Compound, Space group, System, Functional, Remark, Result
bare Ir(111) facet, -, "reaction C5H5* → C5H4* + H* (ligand's decomposition on a metal; following CpH → C5H5* + H), in-plane supercell area 1.02 nm²", r²SCAN+rVV10, -, Bader partial charge of the reacting hydrogen atom at the transition state 0.04 e
alpha-quartz SiO2, P3221, "copper-for-silicon substitution, charge 0, spin 3/2, about C2 symmetry, nucleus: Cu with 4 O at 1.78 to 1.79 Å, part of the defect and with the most spin", r²SCAN on HSE06 geometries, "transition-metal guests' couplings missed their lab check; the orbital term is left out, and may be large", dipolar ⁶³Cu hyperfine coupling A_dip (A∥ = A_iso + 2A_dip) 2.67 MHz
gas-phase reaction HfCl3(NHMe) → HfHCl3 + HN=CH2, -, -, ωB97M(2)//PBE0-D3(BJ), not checked against measurements; the saddle lies below the separated products, "enthalpy of activation, ΔH‡, at T = 298 K for one step 187.3 kJ mol⁻¹"
gas-phase ion-pair formation e⁻ + Hf(CH2SiMe3)Cl3 → Hf(CH2SiMe3)Cl2⁺ (rearranged) + Cl⁻ + e⁻, -, -, r²SCAN-D4//ωB97X-D3(BJ), not checked against measurements, thermochemical threshold at 0 K 7.52 eV
isolated system of one neutral phosphorus atom and one neutral krypton atom, -, "spin-polarized (unrestricted), lowest state found", scalar-relativistic r²SCAN, -, net number of unpaired spins at a separation of 3 Å 3; net number of unpaired spins at a separation of 3.25 Å 3; net number of unpaired spins at a separation of 3.5 Å 3
baddeleyite-type HfO2, -, "oxygen vacancy, O site type: 4 × Hf at mean 2.20 Å, spin polarization 1 μB at q = -1 and 2 μB at q = -2", DD-r²SCAN, the spin is unsure; such values missed their lab check, "structural relaxation energy of the q = -1 state from the atomic positions of the q = -2 state 0.78 eV; electron–phonon coupling strength (Huang–Rhys factor) in charge state -1, from the geometry of charge state -2 21; effective mode energy in charge state -1, one-dimensional -1/-2 configuration coordinate 28 meV; effective mode energy in charge state -2, one-dimensional -1/-2 configuration coordinate 28 meV"
amorphous InGaZnO4, -, "13 O atoms (those within 4 Å of the defect) at interstitial H (charge -1; as H on metal; nearest metals Zn at 1.7 Å, Zn at 1.8 Å, Ga at 3.0 Å, Ga at 3.0 Å and Zn at 3.2 Å)", r2SCAN, "not checked against measurements; a learned potential made the glass; usually not the lowest form at this charge; without the cell's charged background, about 0.2 eV higher per unit of positive charge", average initial-state O 1s core-level binding energy shift relative to the same atoms in the defect-free structure -0.15 eV
amorphous HfO2 on an amorphous SiO2 substrate, -, "interstitial H (charge -1; 2.3 Å into the amorphous SiO2 from the interface; nearest its centre are H at 0.0 Å, Si at 1.5 Å and O at 2.4 Å) in a stack", PBEsol on HSE06 geometries, atoms' shifts narrowly missed their lab check; one small model of the interface, "initial-state Si 2p XPS shift produced by the defect at a single atomic site 3.3 Å from its center -0.27 eV; initial-state ΔBE(O 1s) due to the defect (single atom, lower ΔBE of 2 site types 3.3 Å from defect center) -0.42 eV; mean initial-state O 1s core-level shift (CLS) in binding energy due to the defect for 2 atoms at 3.3 Å from its centre (higher in value of 2 inequivalent sets there) -0.15 eV"
gaseous OsCl3, -, name: osmium trichloride, ωB97M-V//ωB97X-D3(BJ), -, osmium 5d content of the orbital containing the added electron in the relaxed negative ion 55 %; chlorine 3p content of the orbital containing the added electron in the relaxed negative ion 41 %; RMS radius of the excess-electron orbital in the relaxed anion 1.9 Å
NaCl-type AlN with B substituting 8.33% of the cations, -, "stress-free, Al44B4N48 SQS supercell, one configuration", r2SCAN, the same calculation in r2SCAN+rVV10 missed its lab check, relative energy (wurtzite phase = 0) 410.6 meV per formula unit
gallium-doped wurtzite Al0.75Sc0.25N (16.7% of cation sites), -, "film orientation (0001), -3% biaxial strain, single quasi-random Al28Sc12Ga8N48 supercell, mono-domain", LDA, the same calculation in r2SCAN+rVV10 missed its lab check, "effective piezoelectric coefficient d33,f of a clamped film along the film normal 3.94 pm/V"
P-doped Si3Ge (P-4m2) with 4.17% of the Si sites substituted (1.5×10²¹ cm⁻³), -, "ordered alloy, periodic array of neutral dopants, site beside 4 Si, at the undoped r2SCAN lattice, site symmetry -42m, no spin-orbit coupling", r2SCAN, "the same calculation in HSE06 missed its lab check; another form is close in energy, and other methods may prefer it", "electron optical mass (pristine host, rigid-band model, same carrier concentration) 0.461 mₑ; rigid-band unscreened plasma energy of the pristine host at equal electron density 2.12 eV"